Compound, Case, Theory, Remark, Result
AlCl3 on GaN(0001) with 75% of top Ga sites capped by NH2 and 25% by NH3, "coverage 0.95 per nm², intact", r2SCAN+rVV10, the slab has an unscreened polarization field, "shortest bond from adsorbate Al to surface N 1.96 Å; shortest hydrogen bond (N-H···Cl, from the surface's H to the acceptor) 2.43 Å; largest change in Al-Cl bond length on adsorption 0.079 Å"
Al(NMe2)3 adsorbed on bare TiN(100), "coverage 0.86 per nm², intact", vdW-DF2, -, shortest bond from adsorbate Al to surface N 1.94 Å
AlHMe2 adsorbed on β-Si3N4(0001) with 6.0 NH2 and 6.0 NH per nm², "coverage 0.67 per nm², intact", r2SCAN+rVV10, -, shortest bond from adsorbate Al to surface N 2.00 Å; largest change in Al-H bond length on adsorption 0.034 Å; largest change in Al-C bond length on adsorption 0.033 Å